Calculated properties

When the (001) surface of PtSeTe (P21/m, no. 11) (13.6 Å thin film) is calculated with DFT-PBEsol, the workfunction is 4.9 eV.
We ran BEEF-vdW on the neutral Y self-interstitial (Y_{i}) in YIr4Ge6 (I-42m, no. 121) (33 atoms per supercell) and found that its density of states N(E) averaged over approximately E_F ± 0.4 eV is 0.372 states/eV per atom.
When the (11-20) surface of LaCoPoO6 (P312) (10.4 Å film) is calculated with HISS, the maximum site-projected spin moment is 1.191 μB.
When S incorporated on the Cl sublattice (S_{Cl}) (site 2 of 2) in LiAgPb2Cl6 (R3, no. 146) (1 of 18 replaced) is calculated with N12, the cell spin magnetic moment is 1 μB and the maximum site-projected spin moment is 0.306 μB.
When Tl3In5Te4 (P3m1, no. 156) is calculated with DFT-r2SCAN, the formation enthalpy is -0.3 eV/atom.
We ran DFT-r2SCAN on a neutral At-on-Cd antisite in a sheet of CdAt2 (36-atom cell) and found that its E_vac − E_CBM is 4.8 eV.
We ran vdW-DF2 on Pb incorporated on the In sublattice (Pb_{In}) (site 2 of 4) in In4GaAlSb6 (Pmm2, no. 25) (1 of 8 replaced) (remark: doubtful: it includes the strain energy of another functional's geometry) and found that its substitution energy E_sub is 0.1 eV.
When Si incorporated on the Ge sublattice (Si_{Ge}) in Ag2GeSSe2 (Cmc21, no. 36) (1 of 6 replaced) is calculated with DFT-HSE06, the calculated maximum bandgap in the neighbourhood of the Fermi energy is 1.195 eV and the calculated HOMO-LUMO gap is 1.195 eV.
When Ir incorporated on the Pt sublattice (Ir_{Pt}) in Y4PtAl3 (Pmm2, no. 25) (1 of 4 replaced) is calculated with vdW-DF3-opt1, the substitution energy E_sub is 0.7 eV.
When ZrMoSi (Fmmm, no. 69) is calculated with BLYP, the density of states N(E) averaged over approximately E_F ± 0.4 eV is 0.607 states/eV per atom.
We ran DFT-r2SCAN on As incorporated on the In sublattice (As_{In}) in Ti2InN (P63/mmc, no. 194) (with 12.5% arsenic) and found that its lattice parameter a is 3.063 Å, its cell length c is 13.88 Å, its average nearest-neighbor distance at the 12-coordinate dopant site is 2.969 Å and its relative variation of the volume per atom is -1.409 %.
We ran DFT-HSE06 on Ti incorporated on the Zr sublattice (Ti_{Zr}) in ZrPtPd2 (P4/mmm, no. 123) (1 of 8 replaced) (remark: doubtful: the average over energy may be far from the value at the Fermi level itself, and can even change the other way) and found that its density of states N(E) averaged over approximately E_F ± 0.4 eV is 0.327 states/eV per atom.
We ran DFT-HSE06 on an ultrathin sheet of gamma-palladium dichloride (number of layers: 1) and found that its calculated min. direct gap is 2.721 eV and its harmonic average of the effective mass of holes over crystal directions is 1.269 m₀.
We ran DFT-PBEsol on the (110) surface of LiTaIrAl (F-43m, no. 216) (15.1 Å thin film) and found that its calculated bandgap is 0.0 eV.
When a (111) film of Fr2PtI6 (about 13 Å thick (on the ordered crystal's own axes), with Cs for the outermost Fr) is calculated with DFT-r2SCAN, the E_vac − E_CBM is 4.7 eV.
We ran DFT-PBEsol on Ti4Fe2PdPtSb4 (I-4, no. 82) and found that its formation enthalpy is -0.7 eV/atom.
When Ga incorporated on the Ge sublattice (Ga_{Ge}) in Ti5Ge3 (P-31m, no. 162) (1 of 18 replaced) is calculated with PET-MAD-S 1.6 (machine-learned potential), the substitution energy E_sub is 0.6 eV.
When a neutral In vacancy (V_{In}) (site 7 of 7) in ordered In0.875Ga0.125P0.75As0.25 (Pm, no. 6) (32 atoms per supercell) is calculated with DFT-r2SCAN, the mean outward NN displacement Δr around the defect is -0.189 Å and the maximum host-atom displacement is 0.292 Å.
When Ag2AlTeSe4 (P1) is calculated with r²SCAN+SOC, the density of states N(E) averaged over approximately E_F ± 0.4 eV is 0.356 states/eV per atom.
When an ultrathin sheet of silver(II) triflate (AgC2S2O6F6) (P-1, no. 2) (number of layers: 1) is calculated with HSE06+D3(BJ) (remark: doubtful), the workfunction is 7.5 eV.
When Ni incorporated on the Pd sublattice (Ni_{Pd}) in NbPdSi (Pnma, no. 62) (1 of 8 replaced) is calculated with DFT-r2SCAN, the density of states N(E) averaged over approximately E_F ± 0.4 eV is 0.535 states/eV per atom.
We ran HISS on Bi substituting for Si in beta-ZrSi (Cmcm) (1 in 12) and found that its density of states N(E) averaged over approximately E_F ± 0.4 eV is 0.313 states/eV per atom.
We ran HISS on the (001) surface of Ga4SiO8 (C2/m, no. 12) (7.5 Å thin film) and found that its calculated min. direct gap is 3.735 eV.
When a neutral Pt vacancy (V_{Pt}) (site 1 of 3) in SnPt3SSe7 (P3m1, no. 156) (36 atoms per supercell) is calculated with optB88-vdW, the density of states N(E) averaged over approximately E_F ± 0.4 eV is 0.229 states/eV per atom.